Q: What does r2SCAN ΔSCF on r2SCAN+rVV10 geometries give for a surface Mo atom (bonded to O and 10 Mo, and to Cl of the adsorbate; 1.1 Å below the adsorbate-free surface's top heavy atom; one of 2 alike) beside reacted SiHCl3 (split into Cl2HSi (on O) and Cl (on Mo)) on Mo(110) surface with a 1/2 ML (2×1) oxygen overlayer in threefold sites (adsorbed at an areal density of 0.89/nm²) (remark: its lab check passed, but had no case like this; other products may be lower)?
A: The Mo 3d5/2 binding energy (referenced to the Fermi level, calibrated to one measured line) is 228.10 eV, the Mo 3d5/2 CLS relative to the substrate component is 0.21 eV, the initial-state term of ΔEB(Mo 3d5/2) relative to the substrate line is 0.36 eV and the final-state (screening) contribution to the Mo 3d5/2 binding energy shift from the substrate line is -0.15 eV.